Computed values

Calculations on gaseous GaH3(py) (name: trihydrido(pyridine)gallium) with binary-encounter-Bethe (BEB) theory on Hartree-Fock orbitals with an ωB97M-V threshold (remark: not checked against measurements) yield a peak total electron-impact ionization cross section of 15.6 Å² and an electron energy at the peak of the ionization cross section of 75 eV. Calculations on gaseous ZrCl4(NH3) (name: amminetetrachlorozirconium) with binary-encounter-Bethe (BEB) theory on Hartree-Fock orbitals with an ωB97M-V threshold (remark: not checked against measurements; Hartree-Fock's electronic state may differ from DFT's) yield a peak total electron-impact ionization cross section of 18.7 Å² and an electron energy at the peak of the ionization cross section of 73 eV. With ωB97M-V/SMD//B3LYP-D4, we obtain for In-Sb bond breaking by H2O in the water-solvated In(OH)2(H2O)-SbH2 cluster model of InSb (hydrolysis pathway, in pure water, 3 extra water molecules treated explicitly) (remark: this method missed its lab check; includes the metal's uptake of water; the metal may hold too few waters) an electronic energy of the reactant complex relative to the separated reactants of -66.4 kJ/mol, an electronic energy of the first transition state relative to the separated reactants (2 H transfers) of 83.9 kJ/mol, an electronic energy of the intermediate relative to the separated reactants (with the bond whole and no new group other than water on the metal) of 20.2 kJ/mol and an electronic energy of the product complex relative to the separated reactants of 19.2 kJ/mol. With r2SCAN-D4//PBE0-D3(BJ), we obtain for the gas-phase reaction BiH2(NEtMe) → BiH2 + NEtMe (remark: not checked against measurements) a bond dissociation enthalpy at 298 K of 143.0 kJ/mol. Calculations on the etch step (*Si)SiCl3 + Cl2(g) → *SiCl + SiCl4(g) (Cl2 breaking the last Si-Si back bond) on Si(111) whose top-layer Si atoms each carry one H (1.15 nm² slab cell) with transition-state theory on HSE06-D3(BJ)//r2SCAN+rVV10 with a ωB97M-V cluster correction (remark: r2SCAN+rVV10 missed its lab check on barriers; a lower path may exist) yield a log10 of the rate of crossing the barrier in s⁻¹ (from the gas at 1 Torr, per free site, 25 °C) of -22.3, a log10 of the rate of crossing the barrier in s⁻¹ (from the gas at 1 Torr, per free site, 250 °C) of -11.7, a log10 of the rate of crossing the barrier in s⁻¹ (from the gas at 1 Torr, per free site, 600 °C) of -5.9, a log10 of the rate constant of crossing the barrier in s⁻¹ (from the adsorbed state, 25 °C) of -16.4, a log10 of the rate constant of crossing the barrier in s⁻¹ (from the adsorbed state, 250 °C) of -4.2 and a log10 of the rate constant of crossing the barrier in s⁻¹ (from the adsorbed state, 600 °C) of 2.3. With B2GP-PLYP-D3(BJ)//ωB97X-D3(BJ), we obtain for the ionizing electron–La(NH2) collision yielding NH2⁺ + La + 2e in the gas phase (remark: not checked against measurements; spin-contaminated; an atom's spin-orbit lowering may be too small) a thermochemical threshold energy at 0 K of 15.17 eV. With scalar-relativistic r2SCAN, we obtain for an isolated system of one neutral bromine atom and one neutral antimony atom (lowest electronic state obtained, classical binary collision, repulsive part of the potential only, antimony on bromine at rest, incident energy in the lab frame) (remark: not checked against measurements) a nuclear stopping cross section (at 252 eV) of 617 eV Å², a nuclear stopping cross section (at 757 eV) of 1150 eV Å², a nuclear stopping cross section (at 2524 eV) of 2140 eV Å² and a nuclear stopping cross section (at 7571 eV) of 3340 eV Å². With PBE0-D3(BJ) on r2SCAN+rVV10 geometries, we obtain for one H2 molecule in Si4O5N2 with an amorphous structure (at one cell's limiting aperture, a ring window of 6 Si, 3 N and 3 O atoms, centered 2.02 Å from the closest atom of the undeformed glass, nearest contact H–O 2.31 Å) (remark: not checked against measurements; a learned potential made the glass) a barrier to permeation (highest point of the easiest path through the glass, relative to the free gas) of 0.39 eV and a barrier to diffusion (highest point of the easiest path through the glass, relative to the lowest site) of 0.56 eV.